PW91 run on CaRuO2Se [P4/mmm], at p = 15 GPa finished: average DOS within approximately ±0.2 eV of the Fermi level = 0.501 states/eV per atom